Calculated properties

[HSE06 on r2SCAN geometries] amorphous mixed oxide of indium, gallium and zinc in the atomic proportions 3:1:1, In atom (neighbours O at 2.09, 2.09, 2.16 and 2.24 Å; H at 2.23 Å; nearest metal Ga at 2.83 Å; 2.1 Å from the defect) at an O vacancy with one H 3.0 Å away (charge 0; as H on metal; the missing O was bonded to 2 In, 1 Ga and 1 Zn; the metals nearest to the vacant site are In at 2.0 Å, In at 2.1 Å, In at 2.5 Å, Zn at 2.6 Å and Ga at 3.2 Å) (remark: a learned potential made the glass; this form is never the stable one in HSE06): net s spin on the atom (in its PAW sphere) = 0.051 electrons, net p spin on the atom (in its PAW sphere) = 0.037 electrons, net d spin on the atom (in its PAW sphere) = 0.010 electrons
[PBEsol on rescaled r2SCAN geometries] AlP in F4̄3m, cleavage on the (100) plane, with a stepped cut in a cell of 5.47 × 5.47 Å (remark: not checked against measurements; may be of another magnetic state; may depend on the slab's thickness): relaxed work of separation (both faces together, for the lowest structure found in r2SCAN) = 2.79 J/m²
[RPBE ΔSCF on r2SCAN+rVV10 geometries] bare cubic TaN(100), distorted, surface N atom (bonded to 5 Ta, and to Si of the adsorbate; 0.1 Å above the adsorbate-free surface's top heavy atom) beside intact adsorbed Si(OEt)4, coverage 0.65 per nm² (remark: its lab check passed, but had no case like this; the thin slab distorts; the surface is metastable, as it has a lower form; the slab is probably too thin, so it may be 0.4 eV off): core-level N 1s binding energy (from the Fermi level, calibrated to one measured line) = 398.23 eV, core-level N 1s binding-energy shift (relative to the substrate's own line) = -0.22 eV
[HISS] O-site F dopant in amorphous InGaZnO (In/Ga/Zn = 1/1/4), mean over sites (remark: a learned potential made the glass; not checked against measurements; a lower hop is often missed; one hop doesn't show how mobile it is): lowest single-hop barrier (charge +1, F moves to another place) = 1.62 eV
[r²SCAN] a-InZnO (In:Zn = 1:2), Zn atom (bonded to 4 O; 3.29 Å from the defect) at interstitial H (charge +1; as a hydroxyl; nearest metals Zn at 2.4 Å, Zn at 2.5 Å, In at 2.7 Å, In at 2.7 Å and Zn at 3.0 Å) (remark: such values missed their lab check; a learned potential made the glass; the sign means little, as η is near 1): quadrupole coupling C_Q of ⁶⁷Zn = -10.0 MHz, field-gradient asymmetry η = 0.92
[r²SCAN] Ti₂AlC in P6₃/mmc, Rh on the Ti site: Bader charge of Rh = -0.89 e, magnetic moment of Rh = 0 μB, relaxation volume = -5.9 Å³, shortest Rh-C distance = 2.18 Å, shortest Rh-Al distance = 2.75 Å
[HSE06 on r2SCAN geometries] a-InGaZnO₄ cooled at a rate of 270 × 10¹² K/s, O atom (bonded to 2 In and 1 Zn; 2.95 Å from the defect) at interstitial H (charge -1; as a hydroxyl; nearest metals Zn at 2.3 Å, Zn at 2.4 Å, In at 3.0 Å, Ga at 3.0 Å and In at 3.0 Å) (remark: such values missed their lab check; a learned potential made the glass; metals trap two of the electrons, and in HSE06 such forms are almost never as stable as charge +1): quadrupole coupling C_Q of ¹⁷O = 4.68 MHz
[DD-r2SCAN] 4H-SiC in P6₃mc, P on the Si site complexed with a Si monovacancy, on the hexagonal site of Si and the quasi-cubic site of Si, net spin 1 μB at charge -2 and 0 μB at charge -3 (remark: such values missed their lab check): relaxation energy (charge -2, from the geometry of charge -3) = 0.40 eV, Huang Rhys factor (charge -2, from the geometry of charge -3) = 5.3, effective phonon energy (charge -2, along the -2/-3 configuration coordinate) = 69 meV, relaxation energy (charge -3, from the geometry of charge -2) = 0.43 eV, Huang Rhys factor (charge -3, from the geometry of charge -2) = 5.4, effective phonon energy (charge -3, along the -2/-3 configuration coordinate) = 74 meV
[r2SCAN with semicore states] amorphous In-Ga-Zn oxide (In:Ga:Zn = 1:2:1), O atom (bonded to 2 Ga and 1 Zn at 1.86 to 2.02 Å), defect-free, quenched sample 7 (remark: such values missed their lab check; a learned potential made the glass; the sign means little, as η is near 1): quadrupole coupling C_Q of ¹⁷O = 3.59 MHz
[binary-encounter-Bethe (BEB) theory on G0W0 levels//ωB97X-D3(BJ)] gaseous NbCl4(NEtMe), name: tetrachloro(ethylmethylamido)niobium (remark: not checked against measurements): total electron-impact ionization cross section at 100 eV = 28.4 Å², total electron-impact ionization cross section at 200 eV = 22.1 Å², total electron-impact ionization cross section at 500 eV = 12.8 Å², total electron-impact ionization cross section at 1000 eV = 7.70 Å²
[DD-r2SCAN] β-Ga2O3 in C2/m, Pd on Ga's site, on the Ga site with 6 O neighbours at a mean 2.00 Å, net spin 1 μB at charge 0 and 2 μB at charge -1: mass-weighted displacement ΔQ between the charge states (0/-1) = 2.05 amu^½ Å, largest displacement of an atom between the charge states (0/-1) = 0.19 Å
[r²SCAN] amorphous In-Ga-Zn oxide (In:Ga:Zn = 10:1:1), In atom (bonded to 5 O; 4.00 Å from the defect) at interstitial H (charge -1; as a hydroxyl; nearest metals In at 2.6 Å, In at 2.6 Å, In at 2.7 Å, In at 2.8 Å and In at 3.1 Å) (remark: such values missed their lab check, which had only other elements; a learned potential made the glass; it may ionize in a larger cell; metals trap two of the electrons, and in HSE06 such forms are almost never as stable as charge +1): quadrupole coupling C_Q of ¹¹⁵In = 263 MHz, field-gradient asymmetry η = 0.38
[harmonic transition-state theory on rev-vdW-DF2] reaction Si2H6* → SiH3SiH2* + H* on Si-terminated PtSi(011) (axes b < a < c) precovered with 4.4 PF3 per nm², 1.58 nm² cell (remark: this method missed its lab check on clean surfaces' barriers; the layer has a lower arrangement that the search missed; the barrier may be too high, as the path starts above the reactants' lowest state; counts from the reactant's rearranged layer; the top may be too high, as its layer is in a higher form than the reactant's; the search may have missed a lower arrangement of the layer): log10 of the reaction probability per collision from the gas (300 °C, if the layer doesn't block it) = -13.8
[rev-vdW-DF2] reaction TiF4* + H* → TiF3* + HF* on Al-terminated γ-TiAl(110) precovered with 8.8 H per nm², 1.37 nm² cell (remark: this method missed its lab check on clean surfaces' barriers; a lower path, on which other bonds change too, may exist; only an estimate, as no saddle converged): activation barrier from the separately adsorbed reactants = 2.34 eV, energy of the transition state less that on the clean surface, both relative to the gas = 0.05 eV
[r2SCAN + one-dimensional multiphonon theory with HSE06 coupling] Cu₂O in Pn3̄m, Cl on the O site, net spin 1 μB at charge 0 and 0 μB at charge -1, in a metastable form at charge 0 (remark: it has rearranged away from the named sites; one charge is never the lowest (negative U); from an extrapolated curve; other routes probably dominate; such values missed their lab check badly, and real capture can be far faster): direct multiphonon capture cross-section at 300 K (hole capture at charge -1) = 7.1e-15 cm²
[G0W0@ωB97X-D3(BJ)//ωB97X-D3(BJ)] gaseous Al(CH2Ph)Cl2, name: (benzyl)dichloroaluminium (remark: not checked against measurements): binding energy of occupied level 14 (counted from the highest, with levels of like energy grouped) = 15.1 eV, binding energy of occupied level 15 (counted from the highest, with levels of like energy grouped) = 15.8 eV, binding energy of occupied level 16 (counted from the highest, with levels of like energy grouped) = 17.2 eV, binding energy of occupied level 17 (counted from the highest, with levels of like energy grouped) = 19.2 eV, binding energy of occupied level 18 (counted from the highest, with levels of like energy grouped) = 19.9 eV, binding energy of occupied level 19 (counted from the highest, with levels of like energy grouped) = 21.9 eV
[HSE] rhombohedral LaAlO3 in R-3c, Mn on Al's site, in its lowest form at each charge (remark: rough, as the host's stress is far from linear; the supercell may bias an open shell's anisotropy; not checked against measurements): change in formation energy at a hydrostatic volume change of -1.5% (charge +1, Fermi level at the valence band top) = 17 meV, change in formation energy at a hydrostatic volume change of +1.5% (charge +1, Fermi level at the valence band top) = -16 meV, change in formation energy at -2% biaxial strain in the (001) plane (charge +1, Fermi level at the valence band top) = 58 meV, change in formation energy at +2% biaxial strain in the (001) plane (charge +1, Fermi level at the valence band top) = 38 meV, change in formation energy at -1% strain under uniaxial stress along [100] in the most favourable orientation (charge +1, Fermi level at the valence band top) = 80 meV, change in formation energy at +1% strain under uniaxial stress along [100] in the most favourable orientation (charge +1, Fermi level at the valence band top) = 26 meV
[r²SCAN] TiSi in Pnma, free-standing 2.93 nm thick (100) film, 36 atomic layers, both faces Ti-terminated and cut 0.86 Å above the next Si layer (remark: not checked against measurements): excess energy over the bulk crystal (0 K) = 0.156 eV/atom, excess energy per nominal surface area (0 K) = 2.48 J/m²
[r2SCAN+rVV10] freestanding HfO₂ membrane with (001) faces and 6 cation layers, derived from the antipolar orthorhombic Pbca polymorph, indexed on a 10.0 × 5.2 × 5.0 Å cell, bare, doped with 2 La for Hf and 1 O vacancy per 52 Å² cell, dopants in the outermost cation layer (remark: not checked against measurements): solution energy (taking up hexagonal La2O3 and giving off monoclinic HfO2) = -0.602 eV per La, change on doping in the vacuum-level step (face near the dopants minus far face) = -2.40 eV
[CCSD(T)//ωB97X-D3(BJ)] gas-phase dissociative electron attachment e⁻ + CuCp(OH) → Cu(OH)⁻ + Cp (remark: not checked against measurements): thermochemical threshold energy at 0 K = 1.31 eV
[DD-PBE0 on HSE06 geometries] m-ZrO₂, Mg on the Zr site complexed with Ta on the Zr site, charge 0, spin 1/2, about C1 symmetry, nucleus: Zr with 7 O at 2.03 to 2.27 Å, 2.2 Å from the atom with the most spin (remark: this charge is never the stable one): quadrupole coupling eQVzz/h of ⁹¹Zr = 16.9 MHz, net spin on the atom (in its Voronoi cell) = -0.012 electrons
[HISS] (V_O + 2H) defect near the interface of Si₄O₅N₂ with the Si(001) substrate, 4.7 Å into the amorphous Si4O5N2 from interface 1 (remark: one site in one model; its depth differs with its charge; not checked against measurements): binding energy (positive if bound) relative to 2 free H atoms (charge 0 before and after) = 7.55 eV, binding energy (positive if bound) relative to 2 free H atoms (Fermi level at the CBM of Si) = 7.55 eV
[G0W0@ωB97X-D3(BJ)//ωB97X-D3(BJ)] gaseous GeCl3(OPh), name: trichloro(phenoxy)germane (remark: not checked against measurements): binding energy of occupied level 20 (counted from the highest, with levels of like energy grouped) = 20.1 eV, binding energy of occupied level 21 (counted from the highest, with levels of like energy grouped) = 23.7 eV, binding energy of occupied level 22 (counted from the highest, with levels of like energy grouped) = 25.4 eV, binding energy of occupied level 23 (counted from the highest, with levels of like energy grouped) = 26.5 eV, binding energy of occupied level 24 (counted from the highest, with levels of like energy grouped) = 26.6 eV, binding energy of occupied level 25 (counted from the highest, with levels of like energy grouped) = 31.9 eV
[transition-state theory on r2SCAN+rVV10] F-covered Si(110) with one adatom bound to each topmost Si, etch step (*Si)(*SiF)2SiF + HCl(g) → (*Si)(*SiF)SiClF + *SiHF (HCl breaking the Si-Si chain bond), 1.25 nm² cell (remark: this method missed its lab check on barriers): log10 of the rate of crossing the barrier in s⁻¹ (from the gas at 1 Torr, per free site, 25 °C) = -23.9, log10 of the rate of crossing the barrier in s⁻¹ (from the gas at 1 Torr, per free site, 250 °C) = -12.4, log10 of the rate of crossing the barrier in s⁻¹ (from the gas at 1 Torr, per free site, 600 °C) = -6.2, log10 of the rate constant of crossing the barrier in s⁻¹ (from the adsorbed state, 25 °C) = -18.1, log10 of the rate constant of crossing the barrier in s⁻¹ (from the adsorbed state, 250 °C) = -5.3